r2SCAN with HSE06 band edges run on tetragonal BeHgSe2 (#122), Al at the Be position, in the growth limit that most favours this defect finished: formation energy with the Fermi level at midgap = -0.06 eV
r2SCAN with HSE06 band edges run on cooperite (PtS), Cu interstitial, in the growth limit that most favours this defect finished: formation energy with the Fermi level at midgap = 1.23 eV
r2SCAN with HSE06 band edges run on half-Heusler TiCoSb (F-43m), Te on Sb's site, in the growth that favours it most (remark: further charges may be stable) finished: formation energy with the Fermi level at midgap = -0.31 eV
r2SCAN with HSE06 band edges run on tetragonal AlGaSrS4 (#125), Fe at the Ga position, in the growth limit that most favours this defect finished: formation energy with the Fermi level at midgap = 0.30 eV
r2SCAN+rVV10 with HSE06 band edges run on In4Se3 (Pnnm), Se vacancy, site 4g at 0.34 0.42 0, in the growth that favours it most (remark: further charges may be stable) finished: formation energy with the Fermi level at midgap = 0.92 eV
r2SCAN+rVV10 with HSE06 band edges run on orthorhombic NbCu2KSe4 (#40), Nb antisite on the Cu site, 4b lattice site, (x, y, z) = (0.25, 0.39, 0.25), growth limit where this defect forms most easily finished: formation energy with the Fermi level at midgap = 2.51 eV
r2SCAN with HSE06 band edges run on orthorhombic NiAgSbS3 (#19), Ni antisite on the Ag site, in the growth limit that most favours this defect finished: formation energy with the Fermi level at midgap = 0.32 eV
r2SCAN+rVV10 with HSE06 band edges run on alpha-Bi2O2(SeO3) (Aem2), S on O's site, site 8d at 0.42 0.15 0.17, in the growth that favours it most finished: formation energy with the Fermi level at midgap = 3.16 eV